First-principles data

Ta4N5 (space group I4/m) was studied in PBEsol, where its shear modulus equals 186 GPa and its Young's modulus equals 467 GPa.

Hf2Sb3Sc3 (space group P6_3/mcm, hexagonal) was studied in r2SCAN+rVV10, where its shear modulus equals 53 GPa and its Young's modulus equals 134 GPa.

Within r2SCAN, LiO6Os2 (space group P321, trigonal) is found to have a shear modulus of 130 GPa and a Young's modulus of 325 GPa.

Within r2SCAN, B2 RhZn is found to have a shear modulus of 84 GPa and a Young's modulus of 220 GPa.

Within r2SCAN, AuNTh (space group P4/nmm, tetragonal) is found to have a shear modulus of 21 GPa and a Young's modulus of 59 GPa.

Within r2SCAN, Mn7Os3 (space group P21) is found to have a shear modulus of 80 GPa and a Young's modulus of 203 GPa.

Within r2SCAN, CdNb2O6 (space group Pbcn) is found to have a shear modulus of 56 GPa and a Young's modulus of 148 GPa.

Within r2SCAN+rVV10, AgIn3As2Te2 (space group P-4m2) is found to have a shear modulus of 19 GPa and a Young's modulus of 50 GPa.

NbCoRu (space group Imma) was studied in r2SCAN, where its shear modulus equals 81 GPa and its Young's modulus equals 218 GPa.

Within r2SCAN, NaO2V (space group R-3m, rhombohedral) is found to have a shear modulus of 85 GPa and a Young's modulus of 208 GPa.

Bi4GeSTe6 (space group P-3m1, trigonal) was studied in r2SCAN+rVV10, where its shear modulus equals 21 GPa and its Young's modulus equals 51 GPa.

Within r2SCAN+rVV10, Cd8Hg3RuSe12 (space group P1, triclinic) is found to have a shear modulus of 14 GPa and a Young's modulus of 37 GPa.

Within r2SCAN, La3Si2O7Cl3 (space group P21) is found to have a shear modulus of 45 GPa and a Young's modulus of 114 GPa.

Within r2SCAN, Ge3Mn4Ru (space group P-31m, trigonal) is found to have a shear modulus of 56 GPa and a Young's modulus of 146 GPa.

Al2Mo3Si4 (space group C2, monoclinic) was studied in r2SCAN, where its shear modulus equals 147 GPa and its Young's modulus equals 355 GPa.

Within r2SCAN+U+rVV10, Mn6O23Sr12 (space group P-1, triclinic) is found to have a shear modulus of 79 GPa and a Young's modulus of 197 GPa.